{"compound": "Pt3RhAl4", "space_group": "#146", "method": "DFT-PBE", "average DOS within approximately ±0.2 eV of the Fermi level [states/eV per atom]": 0.465}
{"compound": "RhCo2", "space_group": "#12", "system": "ε = -3% along [010], all other strain components zero", "method": "DFT-PBEsol", "average DOS within approximately ±0.2 eV of the Fermi level [states/eV per atom]": 1.466, "spin polarization near the Fermi level [%]": -14.67, "largest on-site spin moment [μ_B]": 1.660, "uniaxial stress (+ tensile, − compressive) [GPa]": -14.94}